At the GGA-PBEsol level, TaCuAl10 (R-3) (under uniaxial strain of -2% in the [0001] direction) shows an a-axis length of 5.015 angstrom, a c lattice constant of 25.81 angstrom, a volumetric mass density of 4.556 g/cc, a ⟨d_NN⟩ of 2.689 angstrom, a minimum first-shell distance around Ta of 2.740 angstrom and a d_max from Ta to its first coordination shell of 2.896 angstrom.
At the DFT-LDA level, tetragonal KNbO3 ((001)-plane biaxial strain: +0.75%) shows an a-axis length of 3.977 angstrom, a c lattice constant of 3.970 angstrom, a volumetric mass density of 4.761 g/cc, a ⟨d_NN⟩ of 2.107 angstrom, a minimum first-shell distance around Nb of 1.893 angstrom and a d_max from Nb to its first coordination shell of 2.077 angstrom. As measured, unstrained KNbO3 (orthorhombic, Amm2) has a density of 4.617 g/cm³. As measured, unstrained KNbO3 (tetragonal, P4mm) has a = 3.997, c = 4.064 Å (phase above 224 C).